r²SCAN+rVV10 run on Si0.5Ge0.5(100) (2×1) reconstruction with one Cl on each atom of the dimers, etch step Cl(g) → Cl (on its neighbour Si), with none of the surface's bonds parted (the first reaction of Cl• near the Si-Si back bond of (*Ge)(*GeCl)(*Si)SiCl), 1.22 nm² surface cell (remark: this method missed its lab check on barriers; another bond may react more easily; its electronic state is in doubt; one random arrangement of the alloy; semilocal DFT tends to lower or remove radicals' barriers; the etchant has already bound at the start; the saddle covers only part of the step; the saddle may be that of another motion) finished: reverse barrier = 0.04 eV
HISS run on an O vacancy near the interface of amorphous Al2O3 on monolayer WSe2, 2.1 Å into the amorphous Al2O3 from interface 1, total charge +1, reaction: H in the O vacancy → the vacancy + H on a nearby anion (remark: one path at one site in one model; may include a change elsewhere in the stack; not checked against measurements) finished: reverse barrier = 0.06 eV
rev-vdW-DF2//r²SCAN+rVV10 run on GaAs(110):OH,H (one OH per top Ga, one H per top As), etch step *Ga + *OH + HCl(g) + H2O(g) → *Ga-Cl + H2O(g) + H2O(g) (HCl turning OH into H2O, with H2O as the proton's relay), 1.35 nm² surface cell (remark: not checked against measurements; a higher saddle may lie on the way; a lower path may exist; the saddle covers only a later part of the step; the saddle covers only part of the step; the saddle may be that of another motion; the surface is metastable, as it has a lower form) finished: reverse activation barrier relative to the adsorbed products = 0.63 eV
r²SCAN+rVV10 run on dimerized Ge(100)-(2×1) with one terminal Ge-Br bond per dimer atom, etch step (*Ge)GeBr3 + HBr(g) → *GeH + GeBr4(g) (HBr breaking the last Ge-Ge back bond; once the site has reacted with 2 Br2), 1.28 nm² surface cell (remark: this method missed its lab check on barriers; a barrierless path may exist; a higher saddle may lie on the way; includes the strain of a crowded layer; may include the relief of strain in an etched pit; other bonds change too; the saddle covers only a later part of the step; the saddle covers only part of the step) finished: E_a,rev (from adsorbed products) = 2.21 eV
HISS run on O vacancy near the interface of SiO2 on the (0001) and (000-1) faces of 4H-SiC, 3.5 Å into the amorphous SiO2 from interface 1, the Si face, (0001), of 4H-SiC against SiO2, total charge +1, reaction: Si-H-Si → Si-Si + H on a nearby anion (remark: one path at one site in one model; the products have a lower arrangement; not checked against measurements) finished: reverse barrier = 1.74 eV, reaction energy (negative = exothermic) = 1.08 eV
r2SCAN run on near-interface O vacancy in Al2SiO5/GaN(0001), 0.8 Å into the amorphous Al2SiO5 from interface 1, the Ga face, (0001), of GaN against Al2SiO5, total charge 0, reaction: the O vacancy + H2 → 2 H on its cations (remark: one path at one site in one model; not checked against measurements) finished: reverse barrier = 1.18 eV
r²SCAN+rVV10 run on threefold-coordinated Si atom with one dangling bond and three Si neighbours, near the interface between HfO2 and Si(001), 0.7 Å into the Si from interface 2, the lower (001) face of Si against HfO2, total charge 0, reaction: Si-H + H2O → Si-OH + H2 (remark: one path at one site in one model; an end point may not be fully relaxed; more than one step, with one saddle converged; the path dips below its end; not checked against measurements) finished: reverse barrier = 1.51 eV
r2SCAN run on an O vacancy near the interface of amorphous Al2O3 on ZnO(11-20), 5.5 Å into the ZnO from interface 1, total charge +2, reaction: H in the O vacancy + H on a nearby anion → the vacancy + H2 (remark: one path at one site in one model; not checked against measurements) finished: reverse barrier = 0.41 eV
HISS run on silicon dangling bond with two Si neighbors and one O neighbor, near the interface between Si(001) and HfSiO4, 0.7 Å into the Si from interface 1, the upper (001) face of Si against HfSiO4, total charge +1, reaction: Si-H + H on an anion → bare Si + H2 (remark: one path at one site in one model; the same calculation in HSE06 missed its lab check) finished: reverse barrier = 0.11 eV
rev-vdW-DF2//r²SCAN+rVV10 run on amorphous HfO2 with an areal OH density of 6.7 groups/nm², reaction O-H* + TaCl5 → O-TaCl4* + HCl (first ligand exchange), 1.19 nm² surface cell (remark: r2SCAN+rVV10 missed its lab check on barriers; a higher saddle may lie on the way; one patch of a glass that a learned potential made; the saddle covers only a later part of the step; the saddle covers only part of the step; the saddle may be that of another motion) finished: E_a,rev (from adsorbed products) = 0.73 eV
HSE06 run on near-interface Ge dangling bond with two Si and one Ge back-bonds at SiO2 on strain-relaxed Si0.75Ge0.25(001), 1.4 Å into the Si0.75Ge0.25 from interface 1, total charge +1, reaction: Ge-H + H on an anion → bare Ge + H2 (remark: one path at one site in one model; this method missed its lab check) finished: reverse barrier = 0.34 eV
HISS run on SiO2 on Si0.5Ge0.5(001) strained to the silicon lattice, Si dangling bond (backed by two Si and one Ge, a model of the Pb1 centre) near the interface, 1.0 Å into the Si0.5Ge0.5 from interface 1, total charge 0, reaction: Si-H → H in one of that atom's back bonds (remark: one path at one site in one model; the end is hardly a minimum; the same calculation in HSE06 missed its lab check) finished: reverse barrier = 0.08 eV, reaction energy (negative = exothermic) = 2.01 eV
HSE06-D3(BJ)//r²SCAN+rVV10 with a CCSD(T) cluster correction run on hydroxylated α-cristobalite SiO2(101) (single silanols, 4.9 OH/nm²), reaction O-SiH2(NHtBu)* + HCOOH → O-SiH2(O2CH)* + tBuNH2 (co-reactant's ligand exchange; following O-H* + SiH2(NHtBu)2 → O-SiH2(NHtBu)* + tBuNH2; the grafted Si is bonded to one O of the surface), 1.63 nm² supercell (remark: r2SCAN+rVV10 missed its lab check on barriers; a barrierless path may exist; a higher saddle may lie on the way; a lower path may exist; the by-product is still bonded; the saddle covers only a later part of the step; the saddle covers only part of the step) finished: activation barrier for the reverse reaction, starting from the adsorbed products = 0.03 eV
HSE06-D3(BJ)//r²SCAN+rVV10 with a ωB97M-V cluster correction run on Si(100)-(2×1), with one NH2 and one H on each dimer, and every NH2 on the same side of the row, etch step (*Si)2(*SiH)Si(NH2) + HF(g) + HF(g) → (*Si)2(*SiH)SiF + HF(g) + NH3(g) (HF replacing NH2, with a second HF as the proton's relay), 1.18 nm² cell (remark: r2SCAN+rVV10 missed its lab check on barriers; a higher saddle may lie on the way; the saddle covers only a later part of the step; the saddle covers only part of the step) finished: E_a,rev (from adsorbed products) = 0.24 eV
r²SCAN+rVV10 run on 4H-SiC(0001) saturated with OH, one on every outermost Si atom, reaction O-H* + SiH3(NiPr2) → O-SiH3* + HNiPr2 (first ligand exchange), 0.98 nm² surface cell (remark: this method missed its lab check on barriers; a higher saddle may lie on the way; a lower path may exist; on the hexagonally stacked one of this polytype's two terraces; the by-product is still bonded) finished: E_a,rev (from adsorbed products) = 0.45 eV
HSE06-D3(BJ)//r²SCAN+rVV10 run on (10-10) face of GaN with one F adsorbed on each topmost Ga site and one H on each topmost N site, etch step *Ga + *NH2 + HF(g) → *Ga-F + NH3(g) (HF turning NH2 into NH3; once the site has reacted with 1 HF), 0.99 nm² surface cell (remark: not checked against measurements; a higher saddle may lie on the way; the saddle covers only a later part of the step; the saddle covers only part of the step) finished: E_a,rev (from adsorbed products) = 1.15 eV